| crystal | space group | case | functional | remark | result |
|---|---|---|---|---|---|
| rhombohedral Cd2HfSnO6 | #146 | - | DFT (PBEsol) | - | K0 177 GPa |
| monoclinic aluminum orthovanadate | #12 | - | DFT (PBEsol) | doubtful | hole eff. mass (directional harmonic avg.) 3.159 m_0 |
| tetragonal Ga2AlBAs4 | #111 | - | PET-OMAD-S (machine-learned potential) | - | atomic volume 20 Å³/atom |
| MgSnSeO6 | P312 | - | DFT (r2SCAN) | - | electron band mass 0.37 m_0 |
| Al4P2AsSb | Amm2 | - | DFT (r2SCAN) | - | heat of formation -0.5 eV atom⁻¹ |
| hexagonal NaCaAt3 | #194 | at 3 gigapascals | GAM | without LO-TO splitting | highest optical phonon frequency at Γ 250 cm⁻¹ |
| Cd4SSe2Te | Pmm2 | - | mBEEF | - | electron band mass 0.12 m_0 |
| monoclinic PdPt3Ag2S6 | #12 | - | DFT (PBEsol) | - | heat of formation -0.3 eV atom⁻¹ |